Calculated properties

Formula & Case & Method & Remark & Relative Gibbs energy of transition state 5 (Si–N scission, 25 °C, separated reactants = 0) [kJ mol⁻¹] \\
\hline
the aqueous cleavage of the Si-N bond of Si(NHSiH3)F2-NHSiH3 (a cluster model of silicon nitride) by H2F3⁻ & 3 further explicit waters, etchant at 1 mol/L, associative path & ωB97M-V/C-PCM//B3LYP-D4 & this method missed its lab check; no saddle was found, so a constrained structure stands in for it & -20.4 \\